With r²SCAN+rVV10, we obtain for Cs2Pu2Cl7 [Cmmm] an E_form of -2.42 eV/atom.
Calculations on SrCuAu [P-6m2] with r²SCAN yield an E_form of -0.48 eV/atom.
Calculations on Ca2PbCl6 [P-31m] with r²SCAN+rVV10 yield an E_form of -2.32 eV/atom.
With r²SCAN, we obtain for Mg16PdAl12 [Cm] an E_form of -0.08 eV/atom.
With r²SCAN, we obtain for Sc3Ag [Imma] an E_form of -0.13 eV/atom.
With r²SCAN, we obtain for Sc3Zr3MnSb2 [P-62m] an E_form of -0.57 eV/atom.
Calculations on Sc3GeC [Pm-3m] with r²SCAN yield an E_form of -0.85 eV/atom.
Calculations on BaO [P63/m] with r²SCAN+rVV10 yield an E_form of -2.62 eV/atom. In the lab, BaO (Fm-3m) shows a formation enthalpy of -548 kJ/mol (298.15 K).